Relaxed structures from a DFT study of the reaction SiHCl3* → SiCl3* + H* on Ru/Si-terminated CsCl-type RuSi(110) precovered with 7.2 Cl per nm²

They can include metastable forms and reference structures, such as a clean host or a free molecule. Learned potentials proposed many of the starting structures, and made any amorphous part.

A slab (Cl7Ru32Si32), relaxed in rev-vdW-DF2 with the first 32 atoms held:
71
Lattice="10.1525 0 0 -3.3842 9.5719 0 0 0 25" pbc="T T F"
Ru 0.846 1.196 6
Si 3.384 1.196 6
Ru 5.922 1.196 6
Si 8.46 1.196 6
Si 0 3.59 6
Ru 2.538 3.59 6
Si 5.076 3.59 6
Ru 7.614 3.59 6
Ru -0.846 5.982 6
Si 1.692 5.982 6
Ru 4.23 5.982 6
Si 6.768 5.982 6
Si -1.692 8.375 6
Ru 0.846 8.375 6
Si 3.384 8.375 6
Ru 5.922 8.375 6
Si 0 0 8.072
Ru 2.538 0 8.072
Si 5.076 0 8.072
Ru 7.614 0 8.072
Ru -0.846 2.393 8.072
Si 1.692 2.393 8.072
Ru 4.23 2.393 8.072
Si 6.768 2.393 8.072
Si -1.692 4.786 8.072
Ru 0.846 4.786 8.072
Si 3.384 4.786 8.072
Ru 5.922 4.786 8.072
Ru -2.538 7.179 8.072
Si 0 7.179 8.072
Ru 2.538 7.179 8.072
Si 5.076 7.179 8.072
Ru 2.554 3.551 10.037
Ru 0.833 1.181 10.107
Ru 5.885 1.189 10.102
Ru 7.598 3.56 10.091
Ru -0.837 5.96 10.126
Ru 4.251 5.988 10.051
Ru 0.826 8.361 10.075
Si 3.403 8.406 10.143
Ru 5.902 8.391 10.069
Si 3.378 1.174 10.191
Si 8.462 1.21 10.235
Si 0.025 3.609 10.157
Si 5.055 3.605 10.233
Si 1.761 5.974 10.217
Si 6.751 5.963 10.18
Si -1.72 8.378 10.175
Si 1.747 2.409 12.12
Ru 0.959 4.765 12.138
Ru 7.531 7.205 12.091
Ru 2.628 7.268 12.114
Ru -0.851 9.466 12.15
Ru 4.175 2.371 12.208
Ru -0.794 2.539 12.153
Ru 5.849 4.767 12.171
Si -1.686 4.863 12.247
Si 5.101 7.145 12.164
Si 0.1 7.182 12.158
Ru 4.239 9.566 12.174
Si 5.006 0.059 12.265
Si 10.103 0.057 12.438
Si 6.86 2.452 12.422
Si 3.432 4.995 12.915
Cl -1.589 6.157 14.222
Cl 2.757 8.956 14.216
Cl 0.352 3.255 14.269
Cl -2.213 9.558 14.34
Cl 6.655 3.602 14.354
Cl 3.929 2.004 14.537
Cl 3.346 5.282 14.992
